DFT results

B3LYP-D4/C-PCM with no outer waters gives [WO$_3$Cl$_2$]³⁻(aq) (five-coordinate trigonal bipyramid, doublet state) a harmonic wavenumber of the highest-frequency mode of 829 cm⁻¹. B3LYP-D4/C-PCM with no outer waters gives [Mo(C$_6$H$_4$O$_2$)(OH)$_2$(H$_2$O)$_2$] dissolved in water (distorted octahedral, triplet, ligand bound by 2 phenolic O; ligand, in any protonation state: catecholate) a harmonic wavenumber of the highest-frequency mode of 3825 cm⁻¹. B3LYP-D4/C-PCM with no outer waters predicts that [Ba(C$_6$H$_5$O$_7$)(H$_2$O)$_5$]⁻ in aqueous solution (distorted dodecahedral, singlet, ligand bound by 1 alcohol OH and 2 carboxyl O, protonated at coordinated alcohol O; ligand, in any protonation state: citrate) has a harmonic wavenumber of the highest-frequency mode of 3851 cm⁻¹. B3LYP-D4/C-PCM with no outer waters predicts that [Mo(C$_2$H$_4$NO$_2$)(OH)$_3$(H$_2$O)] dissolved in water (distorted octahedral, triplet, ligand bound by 1 amine N and 1 carboxyl O; ligand, in any protonation state: glycinate) has a harmonic wavenumber of the highest-frequency mode of 3808 cm⁻¹. B3LYP-D4/C-PCM with no outer waters gives [TaO(C$_6$H$_4$NO$_2$)(OH)$_3$]⁻ in aqueous solution (distorted octahedral, singlet, ligand bound by 1 carboxyl O and 1 ring N; ligand, in any protonation state: picolinate) a harmonic wavenumber of the highest-frequency mode of 3830 cm⁻¹. B3LYP-D4/C-PCM with no outer waters predicts that the monocation [Ce(C$_5$H$_7$NO$_4$)(H$_2$O)$_5$]⁺ in water solution (square antiprismatic, doublet, ligand bound by 1 amine N and 2 carboxyl O; ligand, in any protonation state: L-glutamate) has a harmonic wavenumber of the highest-frequency mode of 3839 cm⁻¹. B3LYP-D4/C-PCM with no outer waters gives the monocation [V(C$_6$H$_4$O$_2$)(H$_2$O)$_4$]⁺ in water solution (octahedral, triplet, ligand bound by 2 phenolic O; ligand, in any protonation state: catecholate) a harmonic wavenumber of the highest-frequency mode of 3820 cm⁻¹. B3LYP-D4/C-PCM with no outer waters gives the monocation [Ru(HSO$_4$)(H$_2$O)$_5$]⁺ in water solution (octahedral, singlet, ligand bound by 1 sulfuryl O, protonated at sulfuryl O; ligand, in any protonation state: sulfate) a harmonic wavenumber of the highest-frequency mode of 3801 cm⁻¹.